| compound | space group | case | method | ionization potential [eV] |
|---|---|---|---|---|
| γ-TeO2(1 0 0) slab | - | 4.3 Å film | HISS | 7.33 |
| tetragonal SiSn(0 0 1) slab | P4_322, No. 95 | 5.9 Å film, hydrogen-capped | r2SCAN | 5.36 |
| Hf3Ti2S4Se6 | - | sheet | HISS | 6.41 |
| InAlTe3 | Cc | (010) surface, 19.3 Å film | HSE06 | 5.49 |